Simulation summary

At the hybrid DFT (HSE06) level, SrAlGaTe₄ (space group I222, No. 23) (remark: doubtful: it includes the strain energy of another functional's geometry) shows a mixing energy relative to SrAl₂Te₄ and SrGa₂Te₄ in the I422 structure of 0.772 meV per atom.